Computed values

## InGaZnO₄ in the amorphous phase, O atom (bonded to 4 Zn; 3.79 Å from the defect) at an O vacancy holding one H (charge +1; as H on metal; the missing O was bonded to 2 In and 2 Zn; nearest metals In at 2.0 Å, Zn at 2.2 Å, Zn at 2.2 Å, In at 2.6 Å and Zn at 3.2 Å)
r²SCAN results
remark: not checked against measurements; a learned potential made the glass; without the cell's charged background, about 0.2 eV higher per unit of positive charge; with the core hole its sign may differ
initial-state O 1s binding energy relative to the average for oxygen in the defect-free film: 0.42 eV
O 1s BE shift (initial state only, same atom, defective minus pristine): 0.20 eV

## a-InGaZnO (In:Ga:Zn = 4:1:1), O atom (bonded to 3 In and 1 Ga; 3.92 Å from the defect) at interstitial H (charge -1; as a hydroxyl; nearest metals In at 2.5 Å, Zn at 2.6 Å, In at 2.7 Å, In at 2.7 Å and In at 3.0 Å)
r²SCAN results
remark: not checked against measurements; a learned potential made the glass; it may ionize in a larger cell; metals trap two of the electrons, and in HSE06 such forms are almost never as stable as charge +1; without the cell's charged background, about 0.2 eV higher per unit of positive charge; with the core hole its sign may differ
initial-state O 1s binding energy relative to the average for oxygen in the defect-free film: -0.17 eV
O 1s BE shift (initial state only, same atom, defective minus pristine): -0.18 eV

## a-InGaZnO (In:Ga:Zn = 10:1:1), O atom (bonded to 4 In; 3.90 Å from the defect) at an O vacancy holding one H (charge -1; as H on metal; the missing O was bonded to 3 In and 1 Zn; nearest metals In at 1.7 Å, In at 2.0 Å, In at 2.3 Å, In at 3.5 Å and In at 3.9 Å)
r²SCAN results
remark: not checked against measurements; a learned potential made the glass; it may ionize in a larger cell; metals trap two of the electrons, and in HSE06 such forms are almost never as stable as charge +1; without the cell's charged background, about 0.2 eV higher per unit of positive charge; with the core hole its sign may differ
initial-state O 1s binding energy relative to the average for oxygen in the defect-free film: -0.04 eV
O 1s BE shift (initial state only, same atom, defective minus pristine): 0.01 eV

## a-InGaZnO (In:Ga:Zn = 1:4:1), O atom (bonded to 2 In and 1 Ga; 2.80 Å from the defect) at an O vacancy holding one H (charge -1; as H on metal; the missing O was bonded to 1 In and 2 Ga; nearest metals Ga at 1.4 Å, In at 1.9 Å, Ga at 2.1 Å, In at 3.4 Å and Ga at 3.5 Å)
r²SCAN results
remark: not checked against measurements; a learned potential made the glass; metals trap two of the electrons, and in HSE06 such forms are almost never as stable as charge +1; without the cell's charged background, about 0.2 eV higher per unit of positive charge; with the core hole its sign may differ
initial-state O 1s binding energy relative to the average for oxygen in the defect-free film: -0.77 eV
O 1s BE shift (initial state only, same atom, defective minus pristine): -0.11 eV